When MnKAs3O9 [P-6c2, #188] is calculated with r2SCAN meta-GGA, the largest local spin magnetic moment μ_spin is 4.540 μB.
When VCoO3F2 [Cmcm, #63] is calculated with PBE+U, the largest local spin magnetic moment μ_spin is 3.170 μB.
We ran DFT (PBE) on Co6LuGe6 [P6/mmm, #191] and found that its largest local spin magnetic moment μ_spin is 0.000 μB.
We ran DFT (PBE) on W5Ni4Sb4 [I4/m] and found that its largest local spin magnetic moment μ_spin is 0.000 μB.
When Ta2Zn2MnO8 [C2/c, #15] is calculated with PBE+U, the largest local spin magnetic moment μ_spin is 4.620 μB.
When FeNa2O3 [Cmc21, #36] is calculated with r²SCAN+rVV10, the largest local spin magnetic moment μ_spin is 3.016 μB.
When trirutile cobalt(II) tantalate (spins ferromagnetic) is calculated with revTPSS, the largest local spin magnetic moment μ_spin is 2.603 μB.
When Ni9GdGe2 [I41/amd, #141] is calculated with PBE+U, the largest local spin magnetic moment μ_spin is 6.890 μB.
We ran r2SCAN meta-GGA on CoAgBaF6 [Cc, #9] and found that its largest local spin magnetic moment μ_spin is 3.210 μB.
When V2Mn2MgO8 [Amm2, #38] is calculated with PBE+U, the largest local spin magnetic moment μ_spin is 4.590 μB.
We ran DFT (PBE) on Mn2V5B7 [Cmmm, #65] and found that its largest local spin magnetic moment μ_spin is 0.490 μB.
When Ru3V2La5 [I213, #199] is calculated with DFT (PBE), the largest local spin magnetic moment μ_spin is 1.650 μB.